Calculated properties

When gaseous Pt(CH3)3Cp (10 Pa in N2 diluent (100 Pa)) is calculated with unimolecular rate theory on ωB97M(2)//PBE0-D3(BJ) (remark: the same calculation in ωB97M-V missed its lab check on main-group rates; faster routes may be missing), the common logarithm of the upper bound to the total one-step unimolecular thermal decomposition rate in s⁻¹ at 300 °C is -2.1 and the common logarithm of the upper bound to the total one-step unimolecular thermal decomposition rate in s⁻¹ at 400 °C is 1.0.
We ran optB88-vdW//rev-vdW-DF2 on Hf(NH3)I2* → Hf(NH2)I2* + H* on Hf/N-terminated HfN(100) (remark: the same calculation in rev-vdW-DF2 missed its lab check; the barrier may be too low, as DFT didn't follow the whole path) and found that its ETS − EIS, with the adsorbed reactant as initial state is 0.63 eV.
We ran rev-vdW-DF2//r2SCAN+rVV10 on CF4 on a-HfO2 with 6.7 F per nm² (undissociated, 0.84 molecules/nm²) (remark: not checked against measurements; one small patch, and a learned potential made the glass; the surface is metastable, as it has a lower form) and found that its E_slab+ads − E_slab − E_ads,free is -0.29 eV.
We ran r2SCAN with a full core hole on an O atom (of a hydroxyl; neighbours Ga at 1.98 Å (which has 5 O), Zn at 2.08 Å (5 O), Zn at 2.25 Å (5 O); H at 0.983 Å; 0.98 Å from the defect) at interstitial H (charge +1; as a hydroxyl; nearest metals Zn at 2.5 Å, Ga at 2.5 Å, Zn at 2.5 Å, Zn at 2.6 Å and Ga at 2.8 Å) in amorphous Ga-Zn oxide (Ga:Zn = 1:1) (remark: such values missed their lab check; a learned potential made the glass; includes a lasting rearrangement of the glass) and found that its O K-edge XAS onset shift vs. the same atom in the defect-free structure is 1.45 eV and its O K-edge absorption centroid shift relative to the same atom without the defect is 0.73 eV.
We ran HISS on an O vacancy near the interface of amorphous HfO2 on monolayer WSe2 (distance to interface 1 = 4.6 Å, in a-HfO2, Hf coordination number 4) (remark: one site in one model; one charge is only metastable; a lower structure may be missing; the same calculation in HSE06 missed its lab check) and found that its thermodynamic charge transition level ε(+2/+1) relative to the valence band maximum of monolayer WSe2 is 2.01 eV and its thermodynamic charge transition level ε(+2/0) relative to the valence band maximum of monolayer WSe2 is 1.84 eV.
When Ti(CH3)Cp2 adsorbed on Si/Ti-terminated Ti5Si3(0001) is calculated with RPBE//rev-vdW-DF2 (remark: the same calculation in rev-vdW-DF2 missed its lab check; the program warned about an electronic state; an adsorbate's ring lies on the surface, and has nearly left its metal; some starts fell apart, so it may be short-lived), the formation energy, ΔE_form, using solid Ti, CH4 gas and H2 gas as references is 11.51 eV.
When the band of the Si-O stretch of O bonded to Si and Sn (mixed with the Sn-O stretch of O bonded to Si and Sn; one mode per cell) at the reacting site before the step Sn-O-H* + HfCl4 → Sn-O-HfCl3* + HCl (earlier: SnCl4 binds at O-H and loses Cl as HCl, then H2O replaces the grafted group's Cl with OH, releasing HCl (three times)) on Q³ α-cristobalite SiO2(101) surface (4.9 SiOH nm⁻²) (simulation cell of 1.6 nm²) is calculated with rev-vdW-DF2, the mean bond length ⟨r⟩ of the stretching bonds is 1.620 Å.
We ran collision-limit rate theory on CCSD(T)//ωB97X-D3(BJ) on the gas-phase ligand exchange via proton transfer InCl3 + CH3CH(CH3)OH → In(CH3CH(CH3)O)Cl2 + HCl (remark: the same calculation in ωB97M-V missed its lab check on rates; no saddle was found, and the real rate may be far lower) and found that its upper bound on log10 k_HPL at 100 °C (k in cm³/molecule/s) is -20.0, its upper bound on log10 k_HPL at 200 °C (k in cm³/molecule/s) is -18.1, its upper bound on log10 k_HPL at 300 °C (k in cm³/molecule/s) is -16.8 and its upper bound on log10 k_HPL at 400 °C (k in cm³/molecule/s) is -15.9.
We ran DD-PBE0 on HSE06 geometries on a vacancy–F defect pair (Vac_Ge–F_i) in diamond-cubic germanium (space group Fd-3m, No. 227) (at the measured lattice, charge -1, spin 1, about Cs symmetry, nucleus: Ge with 3 Ge at 2.45 to 2.50 Å and 1 F at 2.74 Å, with the most spin, mean of 2 alike) (remark: the ground state is unsure; probably depends on the cell's size; the isotropic part lacks core polarization) and found that its ⁷³Ge Fermi contact hyperfine interaction is -97.5 MHz and its ⁷³Ge anisotropic hf coupling A_aniso (A∥ = A_iso + 2A_aniso) is -5.93 MHz.
We ran HSE06 on r2SCAN geometries on an In atom (bonded to 5 O and 1 H; to 6 O without the defect; 2.06 Å from the defect) at an O vacancy holding two H (charge 0; as two H on metals; the missing O was bonded to 4 In; nearest metals In at 2.2 Å, In at 2.3 Å, In at 2.4 Å, In at 2.8 Å and Zn at 3.0 Å) in amorphous In-Ga-Zn oxide (In:Ga:Zn = 2:1:3) (remark: such values missed their lab check, which had only other elements; a learned potential made the glass) and found that its ¹¹⁵In C_Q is -252 MHz.
We ran HSE06 ΔSCF on r2SCAN+rVV10 geometries on an F atom (bonded to Si of the surface; F-surface Si 1.58 Å; one of 2 alike) of the adsorbed product of the step WF5* → WF4* + F* (earlier: WF6 dissociates at its bond to F) on β-Si3N4 (0001) surface without adsorbates (coverage = 0.67/nm2) (remark: its lab check passed, but had no case like this; the surface is metastable, as it has a lower form; the product may have lower forms) and found that its F 1s BE (vs. E_vac of the adsorbate-free surface, one-point calibration to experiment) is 691.50 eV.
We ran r2SCAN on HSE06 geometries on a Mn–Sc defect pair (MnGa–ScGa) in hexagonal gallium mononitride (charge -1, spin 5/2, about Cs symmetry, nucleus: Mn with 4 N at 2.06 to 2.08 Å, part of the defect and with the most spin) and found that its atomic spin population (Voronoi partitioning) is 4.456 electrons.